## non-crystalline HfO₂ with 6.7 surface OH groups per square nanometer, H2O adsorbed on a full inhibitor layer of isopropanol (bound by iPrOH + OH* → C3H7O* + H2O; 5.0 per nm²), 1.19 nm² surface unit cell
transition-state theory on ωB97M-V//r2SCAN+rVV10 results
remark: r2SCAN+rVV10 missed its lab check on layers' densities and losses; one patch of a glass that a learned potential made
Arrhenius activation energy Ea,des for desorption of the intact molecule, T = 250 °C: 0.70 eV
decadic logarithm of the molecular desorption rate constant in s⁻¹ at 150 °C: 8.3
decadic logarithm of the molecular desorption rate constant in s⁻¹ at 250 °C: 9.9
decadic logarithm of the molecular desorption rate constant in s⁻¹ at 350 °C: 11.0
decadic logarithm of the molecular desorption rate constant in s⁻¹ at 450 °C: 11.7

## clean TiN(100) surface, iodoethane adsorbed, 1.16 nm² surface unit cell
r2SCAN+rVV10 results
closest approach of the molecule's I to any surface Ti atom: 3.06 Å
Bader charge of the adsorbate: -0.03 e

## Ru(0001) (clean surface), RuO4 adsorbed on a full inhibitor layer of benzenethiol (bound by PhSH → C6H5S* + ½ H2; 1.9 per nm²), less one molecule per cell,, 1.57 nm² supercell, gas pressure 10 Pa
transition-state theory on optB88-vdW//r2SCAN+rVV10 results
remark: not checked against measurements; with estimated vibrations
lg θeq for molecular adsorption at 250 °C, with no reactions considered: 0.0

## non-crystalline SiO₂ with 4.1 surface OH groups per square nanometer, bis(N,N'-diisopropylacetamidinato)cobalt adsorbed on a full inhibitor layer of (dimethylamino)trimethylsilane (bound by SiMe3(NMe2) + H* → SiC3H9* + C2H7N; 2.8 per nm²), less one molecule per cell,, 1.45 nm² supercell, gas pressure 10 Pa
transition-state theory on HSE06-D3(BJ)//r2SCAN+rVV10 results
remark: not checked against measurements; one patch of a glass that a learned potential made; the slab has a lower form; with estimated vibrations
lg θeq for molecular adsorption at 250 °C, with no reactions considered: -8.8

## Cu(111) (clean surface), HfCl4 adsorbed on a full inhibitor layer of phenylphosphonic acid (bound by PhPO3H2 → PC6H6O3* + ½ H2; 4.7 per nm²), 1.48 nm² surface unit cell
rev-vdW-DF2//r2SCAN+rVV10 results
remark: not checked against measurements
adsorption energy for molecular (undissociated) adsorption, negative if favorable: -0.32 eV

## W(110) (clean surface), H2 adsorbed on a full inhibitor layer of octylphosphonic acid (bound by OctPO3H2 → PC8H18O3* + ½ H2; 5.4 per nm²), 1.48 nm² surface unit cell
optB88-vdW//r2SCAN+rVV10 results
remark: r2SCAN+rVV10 missed its lab check on layers' densities and losses
adsorption energy for molecular (undissociated) adsorption, negative if favorable: -0.02 eV